A substitutional Mn atom (MnGe) in diamond-cubic germanium (Fd3̄m) (lowest formation energy configuration for each q) was studied in HSE06, where its algebraically smallest eigenvalue of Pij, the elastic dipole tensor, in the -1 charge state with EF at the valence-band edge (positive if the crystal expands) equals -2.2 eV, its middle eigenvalue of the elastic dipole tensor, charge state -1, EF at the valence band maximum (positive for lattice expansion) equals 5.6 eV and its most positive principal value of the elastic dipole tensor for charge state -1, Fermi level pinned at the VBM (positive for an expansive defect) equals 5.6 eV.
Within PBEsol, an O interstitial (Oᵢ) in wurtzite gallium nitride (most stable configuration on the diffusion path) (remark: a rival form or path lies close; not checked against measurements) is found to have a lowest principal value of the force dipole tensor at defect charge q = 0 (positive when it dilates the crystal) of 6.5 eV, a P2 (q = 0), elastic dipole tensor eigenvalue with P1 ≤ P2 ≤ P3 (positive for expansion) of 11.7 eV and a maximum eigenvalue of the elastic dipole tensor Pij for q = 0 (positive = expansive) of 18.8 eV.
Ge on Al's site next to interstitial H in alpha-Al2O3 (R-3c) (in its lowest form at each charge) was studied in HSE06 (remark: the supercell may bias an open shell's anisotropy; not checked against measurements), where its algebraically smallest eigenvalue of Pij, the elastic dipole tensor, in the -1 charge state with EF at the valence-band edge (positive if the crystal expands) equals 9.3 eV, its middle eigenvalue of the elastic dipole tensor, charge state -1, EF at the valence band maximum (positive for lattice expansion) equals 25.5 eV and its most positive principal value of the elastic dipole tensor for charge state -1, Fermi level pinned at the VBM (positive for an expansive defect) equals 25.5 eV.
The vacancy–Ga complex (VO–GaSn) in rutile tin dioxide (lowest formation energy configuration for each q) was studied in DD-r2SCAN (remark: not checked against measurements), where its algebraically smallest eigenvalue of Pij, the elastic dipole tensor, in the +1 charge state with EF at the valence-band edge (positive if the crystal expands) equals -16.9 eV, its middle eigenvalue of the elastic dipole tensor, charge state +1, EF at the valence band maximum (positive for lattice expansion) equals -3.6 eV and its most positive principal value of the elastic dipole tensor for charge state +1, Fermi level pinned at the VBM (positive for an expansive defect) equals 5.9 eV.
A W interstitial (Wᵢ) in 4H-silicon carbide (lowest formation energy configuration for each q) was studied in HSE06 (remark: not checked against measurements), where its algebraically smallest eigenvalue of Pij, the elastic dipole tensor, in the +1 charge state with EF at the valence-band edge (positive if the crystal expands) equals 9.8 eV, its middle eigenvalue of the elastic dipole tensor, charge state +1, EF at the valence band maximum (positive for lattice expansion) equals 27.8 eV and its most positive principal value of the elastic dipole tensor for charge state +1, Fermi level pinned at the VBM (positive for an expansive defect) equals 27.8 eV.
Pt on Ga's site in β-Ga2O3 (C2/m) (in its lowest form at each charge) was studied in DD-r2SCAN (remark: not checked against measurements), where its algebraically smallest eigenvalue of Pij, the elastic dipole tensor, in the -1 charge state with EF at the valence-band edge (positive if the crystal expands) equals 7.2 eV, its middle eigenvalue of the elastic dipole tensor, charge state -1, EF at the valence band maximum (positive for lattice expansion) equals 9.5 eV and its most positive principal value of the elastic dipole tensor for charge state -1, Fermi level pinned at the VBM (positive for an expansive defect) equals 19.3 eV.
The H–O complex (Hᵢ–O_As) in zinc-blende gallium arsenide (F4̄3m) (lowest formation energy configuration for each q) was studied in r2SCAN, where its lowest principal value of the force dipole tensor at defect charge q = 0 (positive when it dilates the crystal) equals -11.7 eV, its P2 (q = 0), elastic dipole tensor eigenvalue with P1 ≤ P2 ≤ P3 (positive for expansion) equals -11.7 eV and its maximum eigenvalue of the elastic dipole tensor Pij for q = 0 (positive = expansive) equals 6.6 eV.
Within r2SCAN, the H–C complex (Hᵢ–C_N) in beta-silicon nitride (lowest formation energy configuration for each q) (remark: the pair may not be bound; not checked against measurements) is found to have an algebraically smallest eigenvalue of Pij, the elastic dipole tensor, in the -2 charge state with EF at the valence-band edge (positive if the crystal expands) of 7.4 eV, a middle eigenvalue of the elastic dipole tensor, charge state -2, EF at the valence band maximum (positive for lattice expansion) of 11.0 eV and a most positive principal value of the elastic dipole tensor for charge state -2, Fermi level pinned at the VBM (positive for an expansive defect) of 20.0 eV.